Mn₃SnC [Cmcm] by DFT (PBEsol) => formation energy from the elements -0.01 eV per atom
NbSiSe [P4/nmm], point defect Zn_Si, 1 out of 8 by r²SCAN+D3(BJ)-ATM => density of states N(E) averaged over approximately EF ± 0.4 eV 0.385 states/eV per atom
Sr₂Cu₂HfSe₅ [C2/m], point defect Co_Cu, 25% Co doping by DFT (PBEsol) => theoretical E_LUMO − E_HOMO 0.000 eV
NbPd7 [I4/mmm], (100) surface, 9.8 Å film by DFT (PBEsol) => surface energy γ 2.11 J m⁻²
Pt2In3 [P-3m1] by MS0 => density of states N(E) averaged over approximately EF ± 0.2 eV 0.204 states/eV per atom
K2ThAu2Te4 [C2/m], (100) surface, 8.1 Å film by HSEsol => theoretical Eg (direct) 1.093 eV
Pd₅Ag₄Zn(110) surface [P4/mmm], t_film = 4.0 Å by r²SCAN+D3(BJ)-ATM => density of states N(E) averaged over approximately EF ± 0.2 eV 0.471 states/eV per atom
Pt3TeS2Se3 [P3m1], neutral Se vacancy (site 3 of 3), 36-atom cell by DFT (r2SCAN) => density of states N(E) averaged over approximately EF ± 0.4 eV 0.266 states/eV per atom
Hf₂TiN [Immm] by PET-MAD-S 1.6 (machine-learned potential) => volume per atom 16.2 Å³ per atom
Ca₈Rh(111) surface [Fm-3m], t_film = 12.7 Å by MGGAC => vacuum work function 2.89 eV
InNiSb(110) surface [F-43m], t_film = 10.9 Å by SG4 => vacuum work function 4.33 eV
rock-salt tin telluride, point defect Hf_Sn, 1 out of 16 by r²SCAN+rVV10 => substitution energy 0.42 eV
Fe₃N₂ [Pnma] by DFT (PBEsol) => theoretical energy band gap 0.00 eV
Cu2InAlSe4 [I-42m], (100) surface, 14.2 Å film by vdW-DF-cx => electron affinity 4.26 eV
AuCu₂Zn [P4/mmm], point defect In_Zn, 1 out of 8 by r²SCAN-L (remark: doubtful: it includes the strain energy of another functional's geometry) => substitution energy 0.37 eV
FeIr₅(010) surface [Cm], t_film = 6.8 Å by hybrid DFT (HSE06) => theoretical energy band gap 0.00 eV
Ta2MoCrN4 [P-6m2] by DFT (PBEsol) => elastic stiffness constant C33 803.2 GPa, elastic stiffness constant C44 216.9 GPa, Poisson's ratio from the Hill-averaged bulk and shear moduli 0.241, longitudinal wave velocity of the polycrystalline aggregate 7.362 km/s, polycrystalline transverse sound velocity 4.300 km/s, ΘD (elastic) 664.6 K
Y5HfN6 [C2/m] by optB88-vdW (remark: doubtful: it includes the strain energy of another functional's geometry) => formation energy from the elements -2.10 eV per atom
BaZnP [C2/m], (010) surface, 12.5 Å film by HSEsol+SOC => theoretical Eg (direct) 0.451 eV
Pd₂GeSi(100) surface [P2₁], t_film = 14.8 Å by HSE03 => vacuum work function 4.60 eV
Cr₃CoTe₈ [C2/m], free-standing 2D crystal, 1L by hybrid DFT (HSE06) (remark: doubtful: it includes the strain energy of another functional's geometry) => formation energy from the elements -0.26 eV per atom
LiRuO3 [Pnma] by DFT (PBEsol) => formation energy from the elements -1.35 eV per atom
Ta3MoGa2C2 [P3m1] by mBEEF => density of states N(E) averaged over approximately EF ± 0.4 eV 0.402 states/eV per atom
Zr₄ZnInC₂ [P-6m2] by DFT (PBEsol) => lowest ω_opt(Γ) (< 0 if imaginary) 46.25 cm^-1
FeMnCo₂Ni₈ [P-31m] by HSE12s => total magnetic moment per atom 1.61 μB per atom
Ag₂SnTe₃(110) surface [Cmc2₁], t_film = 13.5 Å by hybrid DFT (HSE06) => theoretical Eg (direct) 1.210 eV
Rb₂ThPbS₄ [P2/m], point defect Br_S (next to 1 Pb, 3 Rb and 2 Th), 6.25% Br doping by DFT (r2SCAN) => unit-cell edge length a 7.482 Å, b-axis lattice constant 4.278 Å, lattice constant c 8.020 Å, ⟨d⟩ from the doped site to its 6 NNs 3.274 Å, per-atom volume change ΔV/V0 0.742 %
ScF3 [Pm-3m], Br substituting for F, 1 in 24 by DFT (PBEsol) => substitution energy 3.60 eV
CaTl₂O₄ [Cmcm] by hybrid DFT (HSE06) => theoretical largest energy gap near the Fermi level 1.071 eV, theoretical E_LUMO − E_HOMO 1.071 eV
Zr₂CoGa [P2₁/m] by DFT-LDA (remark: doubtful: it includes the strain energy of another functional's geometry) => formation energy from the elements -0.50 eV per atom
TlPbBr₃ [Cmcm] by r²SCAN+rVV10 => electron band mass 0.47 mₑ
Ti₄VGe₃(101) surface [I4/mcm], t_film = 8.8 Å by DFT (PBEsol) => surface energy γ 2.11 J m⁻²